First-principles data

DFT (r2SCAN) predicts that CsBaBi2 (space group P4/mmm) has a cell volume per atom of 45.6 Å^3/atom. r2SCAN+U gives spinel MgCo2O4 a cell volume per atom of 9.4 Å^3/atom. r2SCAN+rVV10 predicts that TlPm3Te2 (space group C2/c) has a cell volume per atom of 31.3 Å^3/atom. DFT (r2SCAN) gives Ba3AlP3 (space group Cmce) a net magnetic moment μ of 0.00 μ_B/atom.